Simulation summary

Task: estimate the PBE0-D3(BJ)/SMD//B3LYP-D4 result for the aqueous oxidation of the Si-Si bond of SiF-Si at a corner of a ten-atom cage cut from silicon and capped with H, as on a (111) face (a cluster model of silicon) by H2SO5 (3 further explicit waters, etchant at 1 mol/L, its parts already together, one-step oxidation) (remark: this method missed its lab check).
Answer: G_rel of the reactant complex (RC) at 25 °C, with the infinitely separated reactants set to zero 22.6 kJ mol⁻¹, ΔG_TS relative to separated reactants, 2 Si-O bond formations, Si-Si scission, O-O scission and transfer of 2 H, 25 °C 101.5 kJ mol⁻¹ and relative Gibbs energy of the post-reaction complex (25 °C, separated reactants as zero) -455.4 kJ mol⁻¹

Q: What does transition-state theory on RPBE with r²SCAN+rVV10's prefactor give for a single Ni adatom on Mo(110) under 3% of biaxial compression (remark: not checked against measurements)?
A: The single-path hopping rate in the most favourable direction at 25 °C is 560000 s⁻¹, the single-path hopping rate in the most favourable direction at 100 °C is 1.1e+07 s⁻¹, the single-path hopping rate in the most favourable direction at 250 °C is 3.5e+08 s⁻¹ and the single-path hopping rate in the most favourable direction at 400 °C is 2.3e+09 s⁻¹.

Q: What does DFT (r2SCAN) give for Hf interstitial in a-W39Si23N38 (relaxed from the largest voids, mean over sites) (remark: a learned potential made the glass)?
A: The q_Bader(Hf) at the energy minimum is 2.10 e, the Bader volume of Hf at rest is 12.0 Å³, the m_Hf at the local minimum is 0 μB and the nearest-neighbour distance from Hf at its equilibrium position is 2.10 angstrom.

Task: estimate the transition-state theory on RPBE with r²SCAN+rVV10's prefactor result for a single Ag adatom at an A step (with a square microfacet) of Re(0001) (remark: the same calculation in r2SCAN+rVV10 missed its lab check on barriers).
Answer: rate constant k(25 °C) per path for hops along the step's lower edge 7.1e+07 s⁻¹, rate constant k(100 °C) per path for hops along the step's lower edge 6.2e+08 s⁻¹, rate constant k(250 °C) per path for hops along the step's lower edge 7.2e+09 s⁻¹ and rate constant k(400 °C) per path for hops along the step's lower edge 2.8e+10 s⁻¹

Task: estimate the harmonic transition-state theory on rev-vdW-DF2 result for the reaction SiH3CH3* → CH3* + SiH3* on Si-terminated MnP-type RhSi(011) (axes b < a < c) precovered with 4.4 PF3 per nm² (1.58 nm² cell) (remark: this method missed its lab check on clean surfaces' barriers; only an estimate, as no saddle converged).
Answer: log10 k_fwd (s⁻¹) at 200 °C -11.2, log10 k_fwd (s⁻¹) at 300 °C -7.2, log10 k_fwd (s⁻¹) at 400 °C -4.4, 300 °C reverse rate constant per site at unit coverages, log10(k/s⁻¹) -7.2 and log10 of the reactive uptake coefficient at 300 °C, excluding site blocking by the layer -20.1

Task: estimate the DFT (r2SCAN) result for an O atom (bonded to 3 Ga; 3.99 Å from the defect) at interstitial H (charge +1; as a hydroxyl; nearest metals Ga at 2.4 Å, In at 2.6 Å, In at 2.7 Å, In at 3.0 Å and Ga at 3.1 Å) in non-crystalline In-Ga oxide of metal composition In:Ga = 1:2 (remark: such values missed their lab check; a learned potential made the glass).
Answer: ¹⁷O quadrupolar coupling constant C_Q 5.51 MHz and quadrupole asymmetry parameter η 0.45

Q: What does PBEsol on HSE06 geometries give for S replacing O in monoclinic ZrO2 [P21/c] (charge +3, spin 1/2, on the O site with 3 Zr at a mean 2.09 Å, about C1 symmetry, nucleus: Zr with 6 O at 2.03 to 2.30 Å and 1 S at 2.98 Å, 2.98 Å from the atom with the most spin) (remark: this charge is never the stable one)?
A: The quadrupole interaction constant eQV_zz/h for zirconium-91 is -59.1 MHz and the N↑ − N↓ in the atom's Voronoi cell is 0.029 electrons.

Q: What does DD-PBE0 on HSE06 geometries give for a Ti–P defect pair (Ti(Hf)–P(Si)) in zircon-type HfSiO4 (charge -1, spin 1, about Cs symmetry, nucleus: Ti with 7 O at 2.13 to 2.46 Å, part of the defect and with the most spin)?
A: The N↑ − N↓ in the atom's Voronoi cell is 1.747 electrons.

Task: estimate the optB88-vdW//rev-vdW-DF2 result for the reaction SiH3CH3* → CH3* + SiH3* on Co/Si-terminated CoSi(100) precovered with 1.9 (EtCp) per nm² (1.56 nm² cell) (remark: not checked against measurements; it may split as it lands).
Answer: reaction energy at infinite separation of the adsorbed species -0.06 eV

Task: estimate the r²SCAN+rVV10 result for the reaction Ga-O + HF → Ga-F + H-O of one molecule with one Ga-O bond in Ga2O3 glass (at one 1.79 Å bond picked for a low transition state, with the attacked Ga bonded to 4 O, and the leaving O to 2 Ga at an angle of 103° to the bond) (remark: a learned potential made the glass; the molecule falls apart with next to no barrier; the attacked bond doesn't fully break).
Answer: calculated E_g(Γ) of the product cell 2.46 eV

Q: What does RPBE//rev-vdW-DF2 give for SiH3CH2CHCH2(ads) on CoSi2(110) with Co/Si termination (remark: the same calculation in rev-vdW-DF2 missed its lab check)?
A: The adsorption energy, with more negative values meaning stronger binding is -0.53 eV and the formation energy (gas-phase references: CH4, SiH4, H2) is 2.84 eV.

Q: What does DFT (r2SCAN) give for a Se–N defect pair (Se(Si)–N(Si)) in Si-I (in its lowest form at each charge)?
A: The relaxation volume for q = +1, E_F at the VBM is -16.2 Å³, the relaxation volume of the defect with charge +1, electron chemical potential at the CBM is -19.0 Å³, the strain derivative of the defect formation energy, dE_f/dε, for biaxial tension in the (001) plane, q = +1, E_F at the VBM is 124 meV/%, the strain sensitivity of the defect formation energy under [110] uniaxial tensile stress, signed minimum over orientations (q = +1, Fermi level at VBM) is -26 meV/% and the maximum strain derivative of the defect formation energy over orientations, uniaxial tension along [110], charge state +1, Fermi level at the VBM is 142 meV/%.

Q: What does HSE06-D3(BJ)//r²SCAN+rVV10 give for a neutral S atom on P's site in H-terminated GaP(001)-(2×2) (one H on each dimer, 1.18 nm² cell) (remark: r2SCAN+rVV10 missed its lab check; its electronic state is in doubt)?
A: The segregation energy from the ninth to the seventh atomic layer (negative if favorable) is -0.01 eV.

Task: estimate the HSE06 on r²SCAN geometries result for an In atom (bonded to 4 O and 1 H; to 4 O without the defect; 1.82 Å from the defect) at an O vacancy holding one H (charge -1; as H on metal; the missing O was bonded to 3 In; nearest metals In at 1.8 Å, In at 2.3 Å, In at 2.5 Å, Zn at 2.9 Å and Ga at 3.0 Å) in a-InGaZnO (In:Ga:Zn = 2:3:1) (remark: such values missed their lab check, which had only other elements; a learned potential made the glass; metals trap two of the electrons, and in HSE06 such forms are almost never as stable as charge +1; the sign means little, as η is near 1).
Answer: ¹¹⁵In NQCC (C_Q) 249 MHz

Task: estimate the DFT (r2SCAN) result for a Zn atom (bonded to 5 O; to 4 O without the defect; 2.57 Å from the defect) at an O vacancy holding one H (charge -1; as H on metal; the missing O was bonded to 2 Ga; nearest metals Ga at 1.9 Å, Ga at 2.3 Å, Zn at 2.6 Å, Ga at 2.9 Å and Zn at 3.0 Å) in a-InGaZnO (In:Ga:Zn = 1:4:1) (remark: such values missed their lab check; a learned potential made the glass; metals trap two of the electrons, and in HSE06 such forms are almost never as stable as charge +1).
Answer: ⁶⁷Zn quadrupolar coupling constant C_Q 23.6 MHz and quadrupole asymmetry parameter η 0.49

Task: estimate the DFT (r2SCAN) result for Ir impurity in PtAl2 [Fm-3m] (rich limits set by the pure elements or spontaneous vacancies, ignoring other compounds) (remark: this method missed its lab check).
Answer: activation energy for Al-vacancy-mediated diffusion at equilibrium under Pt-rich conditions, referenced to the most stable site 2.35 eV and activation energy for Al-vacancy-mediated diffusion at equilibrium under Al-rich conditions, referenced to the most stable site 7.84 eV

Q: What does PBEsol on HSE06 geometries give for Si on Al's site next to Zn on Al's site in wurtzite AlN [P63mc] (charge +1, spin 1/2, about C1 symmetry, nucleus: Al with 4 N at 1.86 to 1.92 Å, 1.9 Å from the atom with the most spin)?
A: The ²⁷Al quadrupolar coupling constant is -4.10 MHz and the N↑ − N↓ in the atom's Voronoi cell is 0.001 electrons.

Q: What does RPBE//r²SCAN+rVV10 give for the ligand transfer F* + SiI4 → I* + SiFI3, which hands I to a top Hf atom (originally bonded to 6 F) on HfF4(100) surface (1.52 nm² cell) (remark: r2SCAN+rVV10 missed its lab check on barriers; the product has a lower form)?
A: The overall barrier including desorption (largest rise from any state to a later one) is 1.97 eV.

Q: What does rev-vdW-DF2 give for CCHC* → CHC* + C* on O-precovered Ir(211) (5.5 O/nm²) (1.09 nm² cell) (remark: this method missed its lab check on clean surfaces' barriers)?
A: The E_TS − E_IS, with the adsorbed reactant as initial state is 1.43 eV, the reverse barrier height, E_b,rev, from products at infinite separation on the surface is 1.95 eV and the ΔΔE_TS (covered − clean, each vs. gas phase) is 0.87 eV.

Task: estimate the binary-encounter-Bethe (BEB) theory on G0W0 levels//ωB97X-D3(BJ) result for gaseous BMeI (name: iodo(methyl)boron) (remark: not checked against measurements).
Answer: k_ion (Maxwellian electrons, k_BT = 2 eV) 5.8e-16 m³/s, k_ion (Maxwellian electrons, k_BT = 3 eV) 3.8e-15 m³/s, k_ion (Maxwellian electrons, k_BT = 5 eV) 2.1e-14 m³/s and k_ion (Maxwellian electrons, k_BT = 10 eV) 9.2e-14 m³/s

Q: What does r²SCAN on r²SCAN+rVV10 geometries give for a Cl atom (bonded to Zr; one of 2 alike) of intact adsorbed ZrCl4 on pristine Si0.5Ge0.5(100) with buckled dimers in a p(2×2) arrangement (coverage 0.82 per nm²) (remark: one random arrangement of the alloy)?
A: The Cl Bader charge (ground state) is -0.57 e, the Cl Bader charge (core-hole state, incl. hole charge) is 0.06 e and the number of electrons gained by the adsorbate on core-hole formation from Bader analysis, which overestimates the charge transfer is 0.43.

Task: estimate the r²SCAN+rVV10 result for the etch step *TaF2 + *F → TaF3(g) (the Ta is an adatom, and takes F from the terrace) on Ta(110) + 7.3 F nm⁻² (terrace) (1.23 nm² cell) (remark: not checked against measurements; a structure isn't fully relaxed).
Answer: reaction energy to the separated products 4.30 eV, desorption energy (E_des) of the gas-phase product 3.48 eV and E_des (from the most stable adsorbed form found) 3.60 eV

Q: What does LAK on r²SCAN geometries give for an O atom (bonded to 2 Ga and 1 Zn; 2.43 Å from the defect) at an O vacancy holding two H (charge +2; as one H on metal and a hydroxyl; the missing O was bonded to 1 Ga and 3 Zn; nearest metals Ga at 1.7 Å, Zn at 2.1 Å, Zn at 2.3 Å, Zn at 2.9 Å and Ga at 3.4 Å) in non-crystalline Ga-Zn oxide of metal composition Ga:Zn = 1:2 (remark: such values missed their lab check; a learned potential made the glass)?
A: The ¹⁷O quadrupolar coupling constant C_Q is 5.16 MHz.

Q: What does r²SCAN+rVV10 give for a neutral N atom on Si's site in H-covered Si(001)-2×1, strained by −3.0% in its plane (2.22 nm² cell) (remark: includes a rearrangement of the surface; its k-points omit Γ, so the gap may be too wide)?
A: The lowest unoccupied level of the slab (with N in the ninth atomic layer, relative to vacuum) is -3.97 eV.